Simulation summary

OH-terminated amorphous HfO2 (6.7 OH nm⁻²), reaction [C6H6N]* + GaCl3 → Cl* + [C6H6N]GaCl2 at a full inhibitor layer of aniline (bound by aniline + OH* → C6H6N* + H2O; 4.2 per nm²), lateral cell area 1.19 nm², under 10 Pa of gas; transition-state theory on r2SCAN+rVV10 (remark: not checked against measurements; from a constrained structure, not a true saddle; one patch of a glass that a learned potential made; the top may be a constrained point on the way into the layer; with estimated vibrations); Arrhenius activation energy at 250 °C, relative to the adsorbed state 1.04 eV; log10 of the prefactor of the reaction from the adsorbed state in s⁻¹ at 250 °C 13.1; log10(k/s⁻¹) from the adsorbed state at 250 °C 3.1; log10 γ (γ = reaction probability per collision) at 250 °C -4.7